{"compound": "MnP-type PtSi(001) slab", "system": "9.0 Å thick layer", "method": "RPBE", "work function [eV]": 4.73, "experiment": "PtSi (Pnma): work function = 5.4 eV (300 K)"}
{"compound": "γ-TiCu", "space_group": "P4/nmm", "system": "(110) surface, 6.6 Å film", "method": "LDA", "work function [eV]": 4.47}